PdCd (space group P4/mmm) | G₀W₀@r2SCAN | τe at 2 eV (G₀W₀) 13.5 fs | G₀W₀ IMFP for 2 eV electrons 20.2 nm | G₀W₀ IMFP for 5 eV electrons 4.1 nm | G0W0 quasiparticle lifetime of holes 2 eV below the Fermi level 15.8 fs | hot-hole inelastic mean free path λh at 2 eV from one-shot GW 3.7 nm
barium strontium oxide BaSr2O3 (space group Immm, #71) | hybrid DFT (HSE06) | calculated bandgap energy 3.92 eV
SbTe2 (space group P-3m1, #164) | G₀W₀@r2SCAN | τe at 2 eV (G₀W₀) 13.1 fs | G₀W₀ IMFP for 2 eV electrons 6.8 nm | G₀W₀ IMFP for 5 eV electrons 2.1 nm | G0W0 quasiparticle lifetime of holes 2 eV below the Fermi level 2.7 fs | hot-hole inelastic mean free path λh at 2 eV from one-shot GW 2.1 nm
Cd2Sb2AsI (space group C2/c, #15) | r2SCAN+rVV10 | magnetization M 0.00 μB/atom
Ti-Ta-Al compound Ti4TaAl3 (space group P4/mmm, #123) | DFT (r2SCAN) | calculated bandgap energy 0.00 eV
iron orthogermanate (Fe2GeO4) (space group Fd-3m, #227) | r2SCAN+U | magnetization M 0.00 μB/atom
Ni-Ti-In compound Ni2TiIn (space group Fm-3m, #225) | DFT (r2SCAN) | shear modulus μ 51 GPa | E 139 GPa
Ba-Bi compound Ba2Bi (space group I4/mmm, #139) | r2SCAN, intrinsic part, bands filled at 300 K | collinear spin Hall conductivity from r2SCAN with spins parallel to the spin current 61 ħ/e S/cm | spin Hall conductivity (r2SCAN) -10 ħ/e S/cm
lithium zinc gallium sulfide LiZn2GaS4 (space group I-42m, #121) | DFT (r2SCAN) | ΔHf -1.08 eV per atom
Th-Sc-Mg compound ThSc2Mg (space group P4/mmm, #123) | DFT (r2SCAN) | shear modulus μ 33 GPa | E 80 GPa
thorium osmium aluminum boride ThOs2Al2B (space group P4/mmm, #123), spin-orbit: if heavy | Eliashberg theory (on r2SCAN's linear response, with PBEsol's spin-orbit correction) | superconducting transition temperature from isotropic Eliashberg theory 1.2 K | anisotropic Migdal–Eliashberg critical temperature Tc (r²SCAN, SOC-corrected where applicable) 1.5 K | EPC constant λ 0.53 | logarithmic average phonon frequency ω_log in r2SCAN, including any spin-orbit correction 13.0 meV | Sommerfeld constant from r2SCAN with any spin-orbit coupling correction included 11.36 mJ/(mol K²) | intrinsic London penetration depth from r²SCAN, with any correction for spin-orbit coupling 76 nm
K2ThS3 (space group C2/m) | phonons at Γ and the response to a field (r2SCAN+rVV10) | static dielectric constant εs (AMSET input) 9.9 | effective energy of the polar optical phonons 34 meV
ordered Ga0.25Al0.75N (space group Pm, #6) | a calculation of effective masses (r2SCAN on HSE06's structure, without spin-orbit coupling) | energy separation between the CBM and the opposite-spin conduction band edge 0.00 eV | energy separation to the next conduction band at the CBM 2.08 eV | minimum splitting between the top two valence bands near the VBM 0.00 eV | lowest hole effective mass in any crystal direction 1.08 mₑ | maximum eigenvalue of the hole effective-mass tensor 3.08 mₑ | abs(Ev↑ − Ev↓) 0.00 eV
CdI2-type hafnium ditelluride | r2SCAN+D4, from the Fermi surface | average plasma frequency 0.91 eV
strontium vanadium oxide Sr2V3O9 (space group Cc, #9) | hybrid DFT (HSE06) | calculated bandgap energy 3.13 eV
SbO(AsO4) (space group P212121, #19) | hybrid DFT (HSE06) | highest principal lattice thermal conductivity at room temperature from the Peierls–Boltzmann equation with the HSE06 hybrid functional 7.14 W/(m·K)
Li4SrPt (space group Pmma) | DFT (r2SCAN) | average volume per atom 22.4 Å^3/atom
scandium vanadium oxide Sc3VO6 (space group R-3, #148), temperature: 300 | Boltzmann equation in PET-OMat, on a structure that the potential relaxed and DFT didn't (remark: without scattering by spins) | κL along b at room temperature (BTE, MLIP) 10.61 W/(m·K) | κL along c at room temperature (MLIP-BTE) 10.18 W/(m·K)
ordered In0.5Al0.5Te (space group I4/mcm, #140) | r2SCAN+rVV10 | ρ_calc 5.44 g cm⁻³ | energy relative to competing phases -10 meV/atom | cohesive energy Ec 3.30 eV per atom
barium strontium cobalt nitride BaSrCoN2 (space group C2/m, #12), (1 0 0) surface plane | DFT (r2SCAN) | surface energy σ 0.46 J/m^2
yttrium aluminum telluride Y2AlTe (space group Cmcm, #63) | Boltzmann equation in r2SCAN (remark: without scattering by electrons; metallic, and in good metals electrons carry most of the heat; the lattice part leaves out scattering by electrons, so may be too high) | ratio of maximum to minimum directional lattice thermal conductivity at room temperature from the Boltzmann transport equation with the r2SCAN functional 2.61 | κ_lat along the lowest-conductivity axis (T = 300 K, BTE, r²SCAN) 4.07 W/(m·K) | average κL (r2SCAN, 300 K) 8.42 W/(m·K)
bismuth indium sulfide BiInS3 (space group Pnma, #62) | r2SCAN+rVV10 | average volume per atom 23.9 Å^3/atom
gadolinium rhodium aluminum silicide Gd2RhAl6Si4 (space group R-3m, #166) | DFT (r2SCAN) | ρ_calc 4.55 g cm⁻³ | energy relative to competing phases 6 meV/atom | cohesive energy Ec 4.65 eV per atom | density of states at the Fermi energy 0.26 per eV per atom
phosphorus pentaselenide (P2Se5) (space group P21/c, #14) | hybrid DFT (HSE06) | minimum vertical separation between the two lowest conduction bands near the CBM (HSE06, up to 5 eV) 0.00 eV | averaged effective mass of the heavier carrier type with the HSE06 hybrid functional 2.42 mₑ